crystal  method  remark  result
amorphous Zn66Sn21Ga13 oxide  r2SCAN with HSE06's shift  a learned potential made the glass  refractive index n at λ = 633 nm 2.046
Hf-Al-O-N glass (cation ratio Hf:Al = 64:36, N/(N+O) = 0.21)  r2SCAN+rVV10  a learned potential made the glass  density ρ 7.884 g/cc; elastic modulus (E) 158 GPa; average coordination number of the cations 5.57; average bond length 2.032 Å; energy of formation -3.10 eV per atom
SiBBaOx glass (Si:B:Ba = 67:28:5)  r2SCAN  a learned potential made the glass  ε(0) 4.25
Ge–Sb–Se–S glass (27 at.% Ge, 20 at.% Sb, 25 at.% Se and 28 at.% S)  r2SCAN  a learned potential made the glass  ε(0) 17.3
amorphous C91H9 at 2.639 g/cm³  r2SCAN+rVV10  a learned potential made the glass  elastic modulus (E) 424 GPa; mean coordination number (MCN) 3.37; average bond length 1.480 Å; energy of formation 0.526 eV per atom; hydrostatic pressure 7.7 GPa
As–S glass (15 at.% As and 85 at.% S)  r2SCAN  a learned potential made the glass  ε(0) 5.56
(Hf0.83Zr0.17)O2 glass  r2SCAN with HSE06's shift  a learned potential made the glass  calculated optical band gap (Tauc) 5.30 eV; refractive index n at λ = 633 nm 2.105
TaZrHfOx glass (Ta:Zr:Hf = 50:30:20)  r2SCAN  a learned potential made the glass  ε(0) 21.0
amorphous Hf73Al27 oxynitride with 16% N  r2SCAN with HSE06's shift  a learned potential made the glass  calculated optical band gap (Tauc) 4.56 eV; refractive index n at λ = 633 nm 2.126
amorphous Zn63Ge20Sn17 oxide  r2SCAN  a learned potential made the glass  ε(0) 13.2
amorphous Al50B45Zr5 oxide  r2SCAN with HSE06's shift  a learned potential made the glass  calculated optical band gap (Tauc) 5.53 eV; refractive index n at λ = 633 nm 1.626
SiBMgOx glass (Si:B:Mg = 61:26:13)  r2SCAN  a learned potential made the glass  ε(0) 4.35
In-Zn-Ga-O glass (cation ratio In:Zn:Ga = 50:35:15)  r2SCAN with HSE06's shift  a learned potential made the glass  refractive index n at λ = 633 nm 2.110
ZnSiPOx glass (Zn:Si:P = 39:35:26)  r2SCAN+rVV10  a learned potential made the glass  density ρ 3.214 g/cc; elastic modulus (E) 62.5 GPa; average coordination number of the cations 4.09; average bond length 1.749 Å; energy of formation -2.41 eV per atom
Hf-Sc-O-N glass (cation ratio Hf:Sc = 91:9, N/(N+O) = 0.5)  r2SCAN with HSE06's shift  a learned potential made the glass  calculated optical band gap (Tauc) 3.16 eV; refractive index n at λ = 633 nm 2.481
amorphous Sn60Ga21Al19 oxide  r2SCAN with HSE06's shift  a learned potential made the glass  refractive index n at λ = 633 nm 1.981
HfTiYOx glass (Hf:Ti:Y = 51:33:16)  r2SCAN  a learned potential made the glass  ε(0) 22.3
Sb–P–Te–Se glass (44 at.% Sb, 5 at.% P, 24 at.% Te and 27 at.% Se)  r2SCAN with HSE06's shift  a learned potential made the glass; this method failed a lab check: Tauc gap, between like materials  calculated optical band gap (Tauc) 0.815 eV
TaZrAlSiOx glass (Ta:Zr:Al:Si = 55:22:15:8)  r2SCAN with HSE06's shift  a learned potential made the glass  calculated optical band gap (Tauc) 4.82 eV; refractive index n at λ = 633 nm 2.016
Si-Zr-Ca-O-N glass (cation ratio Si:Zr:Ca = 62:22:16, N/(N+O) = 0.55)  r2SCAN with HSE06's shift  a learned potential made the glass  calculated optical band gap (Tauc) 3.77 eV; refractive index n at λ = 633 nm 2.033
Al-La-O-N glass (cation ratio Al:La = 70:30, N/(N+O) = 0.32)  r2SCAN  a learned potential made the glass  ε(0) 15.5
non-crystalline Fe–B (76 at.% Fe and 24 at.% B)  r2SCAN  a learned potential made the glass  density ρ 7.269 g/cc; mean coordination number (MCN) 12.1; average bond length 2.450 Å; energy of formation 0.00625 eV per atom
HfSiAlOx glass (Hf:Si:Al = 40:34:26)  r2SCAN with HSE06's shift  a learned potential made the glass  calculated optical band gap (Tauc) 5.98 eV; refractive index n at λ = 633 nm 1.772
Ge–Te–Se glass (10 at.% Ge, 77 at.% Te and 13 at.% Se)  r2SCAN with HSE06's shift  a learned potential made the glass; this method failed a lab check: Tauc gap, between like materials  calculated optical band gap (Tauc) 0.633 eV
ZnGaGeOx glass (Zn:Ga:Ge = 66:17:17)  r2SCAN with HSE06's shift  a learned potential made the glass  refractive index n at λ = 633 nm 1.954
In–As–Se glass (5 at.% In, 38 at.% As and 57 at.% Se)  r2SCAN with HSE06's shift  a learned potential made the glass; this method failed a lab check: Tauc gap, between like materials  calculated optical band gap (Tauc) 1.39 eV
amorphous Zr86Hf14 oxynitride with 22% N  r2SCAN+rVV10  a learned potential made the glass  density ρ 6.342 g/cc; elastic modulus (E) 149 GPa; average coordination number of the cations 6.38; average bond length 2.150 Å; energy of formation -3.20 eV per atom
amorphous Fe70B24P6  r2SCAN  a learned potential made the glass  density ρ 7.063 g/cc; energy of formation -0.0484 eV per atom
amorphous Ga49Sn27In17Zn7 oxide  r2SCAN+rVV10  a learned potential made the glass  density ρ 6.015 g/cc; elastic modulus (E) 123 GPa; average coordination number of the cations 5.18; average bond length 2.007 Å; energy of formation -1.87 eV per atom
Ge–Si–Se glass (26 at.% Ge, 26 at.% Si and 48 at.% Se)  r2SCAN  a learned potential made the glass  ε(0) 11.5
Ge–Te–Se glass (34 at.% Ge, 27 at.% Te and 39 at.% Se)  r2SCAN with HSE06's shift  a learned potential made the glass; this method failed a lab check: Tauc gap, between like materials  calculated optical band gap (Tauc) 0.891 eV
La-Al-O-N glass (cation ratio La:Al = 51:49, N/(N+O) = 0.12)  r2SCAN with HSE06's shift  a learned potential made the glass  calculated optical band gap (Tauc) 4.36 eV; refractive index n at λ = 633 nm 1.969